formula & symmetry & case & theory & result \\
\hline
PbV(OH)2F3 & P-1 & - & r2SCAN+U+rVV10 & formation energy -2.18 eV/atom \\
Ba$_{3}$ScSb$_{3}$ & P2$_{1}$/c, #14 & - & HSE06 hybrid DFT & computed lowest direct bandgap 1.64 eV; computed E$_{g}$ (with SOC) 1.55 eV; computed minimum direct band gap with spin-orbit coupling 1.60 eV \\
K$_{2}$TiSi$_{3}$O$_{9}$ & R3, #146 & - & HSE06 hybrid DFT & computed lowest direct bandgap 5.38 eV; computed E$_{g}$ (with SOC) 5.33 eV \\
Y$_{2}$Ni$_{9}$In & Cmmm, #65 & - & r2SCAN meta-GGA & cell volume per atom 14.2 Å^3/atom \\
Ti$_{2}$CN & P4/mmm, #123 & - & r2SCAN meta-GGA & ε″ (interband, 0.5 eV) 23; ε″ (interband, 0.75 eV) 18; ε″ (interband, 1 eV) 10; ε″ (interband, 1.25 eV) 7.5; ε″ (interband, 1.5 eV) 6.5; ε″ (interband, 2 eV) 6.5 \\
Tl$_{3}$TcBr$_{7}$ & Cm, #8 & - & r2SCAN+rVV10 & formation energy -0.76 eV/atom \\
SmSbO$_{4}$ & P2$_{1}$/c, #14 & recoil-free γ-ray resonance absorption by antimony-121 & r2SCAN meta-GGA & Sb Mössbauer shift δ (w.r.t. InSb) 8.13 mm/s; Sb quadrupole interaction eQV_zz -2.90 mm/s; principal component of the electric field gradient at the antimony site 6.60 ×10²¹ V/m²; η of the EFG at Sb 0.31 \\
Ce2PuO6 & P-3m1 & - & r2SCAN meta-GGA & N$_{V}$ (300 K) 2.9e+20 cm^-3; E(VB) − E(VB−1) in the spin channel of the valence-band maximum 0.05 eV; energy spacing ΔE between the α- and β-spin valence-band tops 1.36 eV \\
Fe$_{4}$Ti$_{2}$O$_{9}$ & Cc, #9 & - & r2SCAN+U shifted to the HSE06 gap & refractive index n along [010] at λ = 589 nm 2.25; principal refractive index at 589 nm (axis close to the bc-plane normal) 2.38; n at 589 nm along the indicatrix axis 5° from the crystallographic c axis 2.59 \\
K2LiTaO4 & I-4 & - & r2SCAN meta-GGA & potassium 3p occupation number per atom 6.0; centroid of the occupied K 3p PDOS (E$_{VBM}$ = 0) -11.58 eV; tantalum 5d occupation number per atom 2.6; centroid of the occupied Ta 5d PDOS (E$_{VBM}$ = 0) -2.16 eV; oxygen 2p occupation number per atom 5.0; centroid of the occupied O 2p PDOS (E$_{VBM}$ = 0) -1.10 eV \\
TiNbFe4 & F-43m & - & r2SCAN meta-GGA & net magnetization 1.05 T; spin polarization at the Fermi level 3 % \\
Sc2Mg2AuCd3 & P-4m2 & - & r2SCAN meta-GGA & density of states at the Fermi energy 0.34 per eV per atom \\
Y$_{4}$BiPTe$_{2}$ & P2/m, #10 & - & r2SCAN+rVV10 & rigidity modulus 42.2 GPa; E-modulus 105 GPa; Poisson's ratio σ 0.25; density 6.31 g/cm3; hydrostatic bulk modulus 69.3 GPa; A^U 1.0 \\
Ni$_{2}$Pt$_{3}$Cu$_{3}$ & Immm, #71 & - & r2SCAN meta-GGA & total DOS at the Fermi energy calculated with SOC 0.77 per eV per atom; atomisation energy per atom including spin-orbit effects 4.63 eV/atom \\
NdNi2Sb2 & P4/nmm & - & r2SCAN meta-GGA & optical dielectric constant (real part, 633 nm) 0.04; imaginary permittivity ε″ at 633 nm 19 \\
Pu$_{3}$F$_{8}$ & Pm$\bar{3}$m, #221 & - & r2SCAN+U & ε″ (interband, 3 eV) 0.76; ε″ (interband, 5 eV) 0.59 \\
Bi$_{5}$Cu$_{2}$O$_{12}$ & C2/m, #12 & - & r2SCAN+U & average Bi Bader charge 2.14 e; average Cu Bader charge 1.42 e; average O Bader charge -1.13 e \\
LiPaAsN & P4/nmm, #129 & - & r2SCAN meta-GGA & cell volume per atom 16.6 Å^3/atom \\
HfTi5In4 & P4/mmm & - & r2SCAN meta-GGA & max. atomic-sphere spin moment m$_{s}$ 1.06 Bohr magnetons \\
Ga2TeSeS & Cc & - & r2SCAN+rVV10 shifted to the HSE06 gap & refractive index in the long-wavelength limit 2.63; electronic dielectric constant 6.92; refractive index at 589 nm 2.87; Δn (long-wavelength limit) 0.102; double refraction for 589 nm light 0.100; photon energy hν at the 1 per micron onset of direct absorption 2.41 eV \\
RbBaTaS$_{4}$ & Pnma, #62 & - & r2SCAN+rVV10 shifted to the HSE06 gap & photon energy hν at the 1 per micron onset of direct absorption 3.42 eV; computed energy difference ΔE (absorption onset minus band gap) 0.04 eV; photon energy hν at the 10 per micron onset of direct absorption 3.73 eV; direct-transition absorption coefficient α(589 nm) 0.00 per μm; ideal solar cell efficiency for a 0.5 μm thick absorber with direct absorption only 1.6 % \\
BiSn$_{5}$Se$_{7}$ & Cmcm, #63 & recoil-free γ-ray resonance absorption by tin-119 & r2SCAN+rVV10 & average isomer shift relative to CaSnO$_{3}$ or SnO$_{2}$ 3.42 mm/s \\
TmNi4As2 & P42/mnm & - & r2SCAN meta-GGA & average atomic basin volume of thulium from Bader analysis 14.1 Å^3; average atomic basin volume of nickel from Bader analysis 11.8 Å^3; average atomic basin volume of arsenic from Bader analysis 17.1 Å^3 \\
AcNbVO$_{6}$ & C2, #5 & - & r2SCAN+U & principal component of the electric field gradient at the vanadium site 5.31 ×10²¹ V/m²; η of the EFG at V 0.04; size of the V NMR quadrupolar coupling C$_{Q}$ 6.68 MHz; highest nuclear quadrupole resonance frequency of vanadium 1.43 MHz \\
Ag$_{2}$Au$_{3}$Ga & C2/c, #15 & - & r2SCAN meta-GGA & principal component of the electric field gradient at the silver site -1.70 ×10²¹ V/m²; η of the EFG at Ag 0.92; principal component of the electric field gradient at the gallium site 3.97 ×10²¹ V/m²; η of the EFG at Ga 0.26; size of the Ga NMR quadrupolar coupling C$_{Q}$ 16.4 MHz; highest nuclear quadrupole resonance frequency of gallium 8.29 MHz \\
RbGaThBr$_{6}$ & P$\bar{3}$1c, #163 & - & r2SCAN+rVV10 shifted to the HSE06 gap & refractive index in the long-wavelength limit 1.82; electronic dielectric constant 3.30; refractive index at 589 nm 1.86; Δn (long-wavelength limit) 0.054; double refraction for 589 nm light 0.065; V$_{d}$ 24 \\
ordered KBr$_{0.75}$Cl$_{0.25}$ & Pm$\bar{3}$m, #221 & - & r2SCAN meta-GGA & r2SCAN band gap without spin-orbit coupling 5.30 eV \\
Mg$_{3}$Bi & I4/mmm, #139 & - & r2SCAN meta-GGA & total DOS at the Fermi energy calculated with SOC 0.37 per eV per atom \\
CaIr$_{2}$In$_{3}$ & Cmcm, #63 & - & r2SCAN meta-GGA & small-sphere absorption in water over the 400–700 nm range 21 μm²/μm³; small-sphere absorption in water over the 700–1350 nm range 7.4 μm²/μm³ \\
In$_{2}$VF$_{6}$ & P2$_{1}$/c, #14 & - & r2SCAN+U & indium 5s occupation number per atom 1.2; centroid of the occupied In 5s PDOS (E$_{VBM}$ = 0) -3.68 eV; indium 5p occupation number per atom 0.7; centroid of the occupied In 5p PDOS (E$_{VBM}$ = 0) -4.75 eV; vanadium 3d occupation number per atom 2.9; centroid of the occupied V 3d PDOS (E$_{VBM}$ = 0) -3.50 eV \\
Rh$_{2}$PtSn$_{4}$ & R$\bar{3}$m, #166 & - & r2SCAN meta-GGA & hyperbolic spectral bandwidth Δ(ħω) 0.00 eV; mean interband ε″ (800–2500 nm) 30 \\
Li3Ag3ZnF8 & R-3m & - & r2SCAN meta-GGA & principal component of the electric field gradient at the zinc site 1.22 ×10²¹ V/m²; η of the EFG at Zn 0.00; size of the Zn NMR quadrupolar coupling C$_{Q}$ 3.59 MHz; highest nuclear quadrupole resonance frequency of zinc 1.08 MHz \\